DFT results

At the DFT-r2SCAN level, CrIr₅ (010) in Cmmm (17.0 Å film) (remark: doubtful: it includes the strain energy of another functional's geometry) shows a γ_surf of 2.94 J m⁻².
At the DFT-HSE06 level, BaSrCu₂Si₂ (11-20) in P-3m1 (8.2 Å film) (remark: doubtful: it includes the strain energy of another functional's geometry) shows a γ_surf of 0.86 J m⁻².
According to DFT-HSE06, the (110) surface of Ti2Mo2Ru in I4/mmm (6.5 Å film) (remark: doubtful: it includes the strain energy of another functional's geometry) has a γ_surf of 2.90 J m⁻².
According to GAM, LaAg₂Al₂ (100) in P4/nmm (13.2 Å film) (remark: doubtful: it includes the strain energy of another functional's geometry) has a γ_surf of 1.05 J m⁻².
According to PET-OMat-S (machine-learned potential), Mg₂AgGaSe₄ (100) in I-42m (8.9 Å film) has a γ_surf of 0.62 J m⁻².
According to SCAN, CsRhSe₂ (11-20) in R3m (5.8 Å film) (remark: doubtful: it includes the strain energy of another functional's geometry) has a γ_surf of 0.52 J m⁻².
According to PET-OMat-S (machine-learned potential), Sc₃BC₃ (110) in P4/mmm (9.3 Å film) has a γ_surf of 1.11 J m⁻².
At the DFT-r2SCAN level, Ti₂Ge (001) in P4/nmm (14.2 Å film) shows a γ_surf of 1.57 J m⁻².
At the DFT-PBEsol level, Np₂Rh₂In (100) in P4/mbm (11.2 Å film) shows a γ_surf of 1.64 J m⁻².
At the SG4 level, Mg₃Y₄Ru₂ (110) in P2/m (10.2 Å film) (remark: doubtful: it includes the strain energy of another functional's geometry) shows a γ_surf of 1.30 J m⁻².
At the DFT (LDA) level, the (110) surface of RbKCl2 in Fm-3m (10.8 Å film) (remark: doubtful: it includes the strain energy of another functional's geometry) shows a γ_surf of 0.27 J m⁻².
According to HISS, FeCo₅Ga₆ (001) in Immm (18.1 Å film) (remark: doubtful: it includes the strain energy of another functional's geometry) has a γ_surf of 2.13 J m⁻².
At the vdW-DF2 level, TiCoAl (10-10) in P6₃/mmc (7.2 Å film) (remark: doubtful: it includes the strain energy of another functional's geometry) shows a γ_surf of 2.12 J m⁻².
At the DFT-r2SCAN level, Mn₃Pt (111) in Pm-3m (8.3 Å film) (remark: doubtful: it includes the strain energy of another functional's geometry) shows a γ_surf of 2.09 J m⁻².
At the DFT-r2SCAN level, Cd₃S₂Te (11-20) in P3m1 (10.7 Å film) shows a γ_surf of 0.30 J m⁻².
At the DFT-PBEsol level, the (110) surface of Mg2Sc2Pd in I4/mmm (4.6 Å film) shows a γ_surf of 1.08 J m⁻².
According to DFT-r2SCAN, the (11-20) surface of BaZrPd2Sb2 in P-3m1 (9.1 Å film) has a γ_surf of 0.85 J m⁻².
At the EAM (force field) level, AuAl₈ (001) in I4/mmm (8.0 Å film) shows a γ_surf of 0.93 J m⁻².
According to MACE-MPA-0+D3(BJ) (machine-learned potential), α-UO₃ (10-10) in P-3m1 (13.0 Å film) has a γ_surf of 0.70 J m⁻².
According to vdW-DF2, NiCu₂Sn₄ (010) in C2/m (10.3 Å film) (remark: doubtful: it includes the strain energy of another functional's geometry) has a γ_surf of 0.49 J m⁻².
According to DFT-PBEsol, SrMg₂P₂O₈ (10-11) in P-3 (7.8 Å film) has a γ_surf of 0.44 J m⁻².
According to DFT-PBEsol, Zr₂Ti₂VN₅ (110) in I4mm (6.5 Å film) has a γ_surf of 1.32 J m⁻².
At the DFT-PBEsol level, Zr₃NO (0001) in R-3 (5.2 Å film) shows a γ_surf of 1.73 J m⁻².
At the MACE-MPA-0 (machine-learned potential) level, the (101) surface of ZrW4Mo5 in P4/mmm (6.2 Å film) shows a γ_surf of 3.29 J m⁻².
At the DFT-PBEsol level, Hf₃Ge₂ (101) in P4/mbm (4.9 Å film) shows a γ_surf of 2.25 J m⁻².
According to SevenNet-0 (machine-learned potential), InGaB₂As₄ (010) in P1 (5.5 Å film) has a γ_surf of 0.41 J m⁻².
According to WC, Al₂SiS (110) in I-42d (11.7 Å film) (remark: doubtful: it includes the strain energy of another functional's geometry) has a γ_surf of 0.81 J m⁻².
According to r2SCAN+rVV10, ScCr₂Ga₄ (101) in I4/mmm (11.8 Å film) (remark: doubtful: it includes the strain energy of another functional's geometry) has a γ_surf of 1.42 J m⁻².
At the DFT-HSE06 level, RuPtNi₂Al₄ (110) in P4mm (10.6 Å film) (remark: doubtful: it includes the strain energy of another functional's geometry) shows a γ_surf of 1.75 J m⁻².
At the DFT-HSE06 level, Ra₂CaSeO₆ (110) in Fm-3m (8.8 Å film) (remark: doubtful: it includes the strain energy of another functional's geometry) shows a γ_surf of 1.16 J m⁻².
According to Stillinger-Weber (force field), the (100) surface of Cd4HgS5 in Imm2 (8.3 Å film) has a γ_surf of 0.87 J m⁻².
According to DFT-PBEsol, SrRuPF (100) in P4/nmm (14.0 Å film) has a γ_surf of 1.35 J m⁻².